| compound | method | shortest adsorbate-surface Cu-Cu bond length [Å] | shortest Cu–Al bond length between adsorbate and surface [Å] | adsorbate Cu–C bond length [Å] | d_C–C of the adsorbed species [Å] |
|---|---|---|---|---|---|
| Cu(CH3CH(CH2)CH3) adsorbed on Al-terminated θ-CuAl2(001) | rev-vdW-DF2 | 2.42 | 2.56 | 1.97 | 1.53 |